Calculated properties

CaNiC2 in Amm2 by PBE -> net magnetic moment μ 0.0 μ_B/atom
zinc-blende GaN by PBE -> net magnetic moment μ 0.0 μ_B/atom